Computed values

compound	symmetry	system	method	remark	energy of NH3's fragments side by side in r2SCAN [eV]
CaGeMg	Pnma	(101) facet	DFT (r2SCAN)	on (101), N next to Ca and Mg, H to Ca and Ge	-1.62
O$_2$Sn$_3$Sr$_7$	Cmmm	(010) facet	DFT (r2SCAN)	on (010), N next to Sr, H to Sn	0.38
Ga$_3$NiZr$_2$	Cm	(31$\bar{1}$) facet	DFT (r2SCAN)	on the ZrNi side of (31−1), next to Ni and Zr	-1.73
ScZr4N4	I4/m	(310) surface	DFT (r2SCAN)	on (310), next to Sc and Zr	-2.15
Er$_2$SbSe	Pmmn	(010) facet	DFT (r2SCAN)	on (010), next to Er	-0.17
cubic FeO$_3$Sr	-	(211) facet	DFT (r2SCAN)	on (211), N next to Fe, H to O	-0.93
C$_2$HfZr	R$\bar{3}$m	(10$\bar{1}$4) facet	DFT (r2SCAN)	on (10−14), N next to Hf, H to C	-0.49
Co$_2$FeGa	Fm$\bar{3}$m	(110) facet	DFT (r2SCAN)	on (110), next to Co and Fe	-0.70
N$_5$Sc$_4$Ti	I4/mmm	(001) facet	DFT (r2SCAN)	on the first side of (001), N next to Sc, H to N	-0.17
Al$_2$CuMn	P4/mmm	(102) facet	DFT (r2SCAN)	on (102), N next to Al and Cu, H to Al and Mn	-0.77
Cu$_4$SiSr	Cmmm	(110) facet	DFT (r2SCAN)	on the SrCu side of (110), N next to Sr, H to Cu	-1.64
Au$_4$In$_7$La$_3$	C2/m	(112) facet	DFT (r2SCAN)	on (112), N next to In and La, H to Au and La	-0.47